First-principles data

r²SCAN run on wurtzite-derived beryllium silicon nitride, temperature: 500 finished: c-axis phonon thermal conductivity κph at T = 500 K (Boltzmann transport equation, r²SCAN meta-GGA) = 68.98 W/(m·K)